Computed values

wurtzite GaN, (Ca_Ga–Mn_Ga) defect complex, charge -1, spin 2, about Cs symmetry, nucleus: Ca with 4 N at 2.22 to 2.26 Å, part of the defect, 3.15 Å from the atom with the most spin by r2SCAN on HSE06 geometries (remark: the isotropic part lacks core polarization) → isotropic ⁴³Ca hyperfine coupling a -0.04 MHz, axial ⁴³Ca hyperfine coupling b (A∥ = a + 2b) -0.15 MHz
polar o-ZrO2 co-doped on the cation sublattice with Ca (6.25%) and Nb (12.5%), unstressed, one Zr26Nb4Ca2O64 SQS, uniform polarization inversion, polar → tetragonal → reversed polar by DFT-LDA (remark: not checked against measurements) → switching barrier 30.8 meV per formula unit, energy of the reversed state relative to the start, with the dopants left in place -12.4 meV per formula unit, spontaneous polarization (half the charge switched along c) 55.1 μC/cm²
bulk ZnSe (F-43m) in which Cu substitutes for 6.25% of the Zn (N_Cu = 1.4×10²¹ cm⁻³), periodic charge-neutral doping, pristine r2SCAN lattice constants, SOC not included by LAK on r2SCAN geometries (remark: not checked against measurements; its carriers are neither clearly free nor bound) → magnetic moment per dopant 0.88 μB, magnetic moment on Cu 0.28 μB, magnetic moment on Cu's neighbors 0.25 μB
amorphous InGaZnO_x (In/Ga/Zn molar ratio 1/3/2), nearest metal to an H on metal at interstitial H (charge -1) by LAK ΔSCF on r2SCAN geometries (remark: not checked against measurements; a learned potential made the glass; some sites include a lasting rearrangement of the glass; most sites probably have a lower form) → scatter (1σ) of the core-level Ga 2p binding-energy shift (over 12 sites where that is Ga) 0.25 eV, scatter (1σ) of the core-level In 3d binding-energy shift (over 5 sites where that is In) 0.32 eV
amorphous InGaZnO_x (In/Ga/Zn molar ratio 10/1/1), O atom (bonded to 4 In at 2.07 to 2.22 Å), non-defective cell, melt-quench realization 6 by LAK on r2SCAN geometries (remark: such values missed their lab check; a learned potential made the glass) → quadrupole coupling C_Q of ¹⁷O 2.51 MHz
wurtzite ZnO (P63mc), Te on O's site, net spin 0 μB at charge +6 and 1 μB at charge +5 by DFT (r2SCAN) (remark: the same atoms are lower as another defect; it has rearranged away from the named sites; one charge is never the lowest (negative U); an unsure charge correction; from an extrapolated curve; such values missed their lab check) → relaxation energy (charge +6, from the geometry of charge +5) 1.94 eV, relaxation energy (charge +5, from the geometry of charge +6) 2.11 eV
slab model of the tetragonal ZrO2 (101) surface (P42/nmc, free-standing, 6 cation layers), indexed on a 3.6 × 3.6 × 5.2 Å cell, with 2 H2O taken up on each face, doped with 2 La for Zr and 1 O vacancy per 45 Å² cell, dopants in the second cation layer by r2SCAN+rVV10 (remark: not checked against measurements; includes a lasting rearrangement of the host) → solution energy (taking up hexagonal La2O3 and giving off monoclinic ZrO2) -0.131 eV per La
HCO* → CO* + H* on the Al-terminated D0₂₃ ZrAl3(110) surface by optB88-vdW//rev-vdW-DF2 (remark: not checked against measurements) → reaction energy (each species adsorbed separately) 0.31 eV
CoSi2(111) without adsorbates, its outer trilayer consisting of one Co plane between two Si planes, Cl atom (bonded to Si of the surface) of reacted WCl6 (split into Cl5W (on Co and Si) and Cl (on Si)), at a coverage of 0.91/nm² by RPBE ΔSCF on r2SCAN+rVV10 geometries (remark: not checked against measurements; other products may be lower) → core-level Cl 2p3/2 binding-energy shift (relative to Cl bonded to W in gaseous WCl6, after adding the adsorbate-free surface's work function) -2.22 eV
interstitial O near the orthorhombic Hf0.5Zr0.5O2(100)/amorphous Al2O3 interface, 4.1 Å from interface 1 in a-Al2O3, bonded to 3 Al for q = 0 and to 3 Al for q = -2 by TASK (remark: one site in one model; shallow levels aren't counted; the defect moves or rebonds away from this site) → stable charge with the Fermi level at the VBM of orthorhombic Hf0.5Zr0.5O2 0.00 e, stable charge with the Fermi level at the CBM of orthorhombic Hf0.5Zr0.5O2 -2 e
aqueous cleavage of the B-O bond of BF2-OSi(OH)3 (a cluster model of borosilicate glass) by HO2⁻ (keeping its O-O bond), associative attack at 1 molar etchant, with 3 more water molecules included explicitly by r2SCAN-D4/SMD//B3LYP-D4 (remark: this method missed its lab check; in ωB97M-V/SMD it lies below a neighboring minimum, so is no barrier from that side) → Gibbs energy of the second transition state relative to the separated reactants (H transfer, 25 °C) -59.0 kJ/mol
W (Pm-3n, no. 223), Zn_i by RPBE on r2SCAN geometries (remark: not checked against measurements) → solution energy (against bulk Zn) 6.63 eV